DFT results

PBE0-D3(BJ) gives gaseous GaHMe2 a dipole moment of 0.60 D, a HOMO energy of -7.66 eV, a calculated HOMO-LUMO gap of 6.71 eV, a zero-point energy of 203.4 kJ/mol, a standard entropy at 298 K of 322 J/(mol K) and a harmonic wavenumber of the strongest infrared band of 1936 cm-1.

HSE06 predicts that Te-for-Se substitution in a freestanding monolayer of InSe (remark: a lower bound, as the guest's own compounds aren't counted; not checked against measurements) has a formation energy when neutral (In-rich, with Te from solid Te) of -0.86 eV and a formation energy when neutral (Se-rich, with Te from solid Te) of 0.43 eV.

HISS predicts that O vacancy close to the GaN(0001)/HfO2 interface (depth 2.5 Å in a-HfO2 from interface 1 with the Ga face (0001) of GaN, site with 3 Hf neighbours) (remark: one site in one model; the defect moves or rebonds away from this site; a lower structure may be missing; the same calculation in HSE06 missed its lab check) has a transition level above valence band of GaN (+2/0) of 3.74 eV.

transition-state theory on r2SCAN+rVV10 gives the reaction Ru(tmm)(CO)3 → Ru(tmm)(CO)2* + CO (Ru(tmm)(CO)3 = tricarbonyl(trimethylenemethane)ruthenium) at a full inhibitor layer of bis(dimethylamino)dimethylsilane (bound by SiMe2(NMe2)2 + H* → SiC4H12N* + C2H7N; 2.0 per nm²) on β-Si3N4(0001) surface with OH and NH densities of 6.0 and 6.0 nm⁻², respectively (1.50 nm² slab cell, gas phase at 10 Pa) (remark: not checked against measurements; from a constrained structure, not a true saddle; the slab has a lower form; with estimated vibrations) a log10 of the prefactor of the reaction from the adsorbed state in s⁻¹ (250 °C) of 13.6 and a log10 of the rate constant of the reaction from the adsorbed state in s⁻¹ (250 °C) of -20.5.

r2SCAN molecular dynamics gives the recoil ejection of GeH from the surface of Si0.5Ge0.5(100)-(2×1), with one H on each dimer atom (kick along the outward normal to the group GeH as a whole, which has 1 Ge-Ge and 2 Ge-Si bonds to the surface and whose Ge lies 1.46 Å below the highest atom, 1.22 nm² cell at 0 K, one trajectory after a recoil of 9.53 eV) a kinetic energy of the GeH along the normal (at 112.58 fs) of 1.45 eV, a kinetic energy of the GeH along the normal (at 140.42 fs) of 1.02 eV and a kinetic energy of the GeH along the normal (at 174.02 fs) of 0.70 eV.

RPBE ΔSCF on r2SCAN+rVV10 geometries gives a surface N atom (bonded to 5 Ta; 0.6 Å below the surface's top heavy atom; one of 12 alike) of TaN(100) (cubic, clean, distorted) (remark: its lab check passed, but had no case like this; the thin slab distorts; the surface is metastable, as it has a lower form; the slab is probably too thin, so it may be 0.4 eV off) a core-level N 1s binding energy (from the Fermi level, calibrated to one measured line) of 397.37 eV and a core-level N 1s binding-energy shift (relative to the substrate's own line) of -1.08 eV.

transition-state theory on ωB97M-V//r2SCAN+rVV10 predicts that the reaction Cl* + aniline → NHPh* + HCl on Cl-covered α-cristobalite SiO2(101) (Cl coverage 4.9 nm⁻²) (1.63 nm² slab cell, gas phase at 10 Pa) (remark: r2SCAN+rVV10 missed its lab check on sticking probabilities) has a Arrhenius activation energy of the reaction from the adsorbed state (250 °C) of 1.03 eV, a log10 of the rate constant of the reaction from the adsorbed state in s⁻¹ (250 °C) of 0.9, a log10 of the reverse rate constant in s⁻¹ (250 °C) of 2.4 and a log10 of the reaction probability per collision (250 °C) of -11.9.

rev-vdW-DF2//r2SCAN+rVV10 gives the reaction Cu* + Hhfac(g) → Cu(hfac)* + H* (on O) at a top Cu atom (originally bonded to 3 O) on pristine CuO(111) surface (in-plane supercell area: 1.39 nm2) (remark: not checked against measurements; its electronic state is in doubt; r2SCAN+rVV10 distorts this crystal's cell) a reaction energy of the ligand's uptake of -1.44 eV.

ωB97M-V//ωB97X-D3(BJ) gives the gas-phase dissociation V(OMe)4⁺ → V(OMe)3 + OCH3⁺ (rearranged) (remark: not checked against measurements) a dissociation energy at 0 K of 3.45 eV.

HSE06 on r2SCAN geometries predicts that an In atom (neighbours O at 2.07, 2.17, 2.21 and 2.24 Å; nearest metal Zn at 2.91 Å; 2.64 Å from the defect) with the most spin in its sphere at an O vacancy (charge +1; the missing O was bonded to 3 In and 2 Zn; nearest metals In at 2.4 Å, Zn at 2.4 Å, In at 2.5 Å, Zn at 2.5 Å and In at 2.6 Å) in amorphous In-Ga-Zn-O (In:Ga:Zn = 4:1:1) (remark: a learned potential made the glass; it may ionize in a larger cell; this form is never the stable one in HSE06) has a net s spin on the atom (in its PAW sphere) of 0.139 electrons, a net p spin on the atom (in its PAW sphere) of 0.062 electrons and a net d spin on the atom (in its PAW sphere) of 0.004 electrons.

LDA gives perovskite CaTiO3:Zr (1 Zr_Ti per 8 f.u.) (no external stress) (remark: not checked against measurements) an energy relative to 0.875 perovskite CaTiO3 + 0.125 perovskite CaZrO3 of 44.4 meV per formula unit.

rev-vdW-DF2 gives the surface reaction RuO4_ads → RuO3_ads + O_ads on Ru(0001) with 7.9 × 10¹⁴ cm⁻² of preadsorbed CO (periodic surface cell of 1.02 square nanometres) a Ru-O distance in the transition state (breaking bond) of 2.28 Å, a magnitude of the transition state's imaginary frequency (rigid slab) of 81 cm-1, a net Bader charge on the adsorbate in the transition state of -2.08 e and a zero-point correction to the forward barrier of -0.02 eV.

ωB97X-D3(BJ) predicts that gaseous SiO⁺ (doublet, cation of: silicon monoxide) has a zero-point energy of 0.071 eV and a harmonic wavenumber of 1142 cm-1.

r2SCAN with HSE06 band edges gives interstitial Ti in Si2ON2 [Cmc21] (remark: a lower state may be missing; a further charge may be stable) a highest stable charge of 3 e.

ωB97M-V/SMD//B3LYP-D4 gives the first intermediate in the aqueous cleavage of the Si-N bond of Si(NH2)2F-NHSiH3 (a cluster model of silicon nitride) by OH⁻ (3 further explicit waters, etchant at 1 mol/L, associative path; at this point: adduct) a Si-N Wiberg bond order (bond to the leaving group) of 0.72, an intrinsic atomic orbital charge on the central Si of 1.78 e, an intrinsic atomic orbital charge on the leaving N of -1.18 e and a Si-O Wiberg bond order (new bond) of 0.54.

transition-state theory on optB88-vdW//r2SCAN+rVV10 gives dichlorobis(cyclopentadienyl)hafnium adsorbed on amorphous Ta2O5 film surface with an areal OH density of 4.7/nm² (1.27 nm² slab cell, gas phase at 10 Pa) (remark: not checked against measurements; one patch of a glass that a learned potential made; the slab has a lower form) a log10 of the equilibrium fractional coverage by the intact molecule, ignoring reactions (250 °C) of -0.3.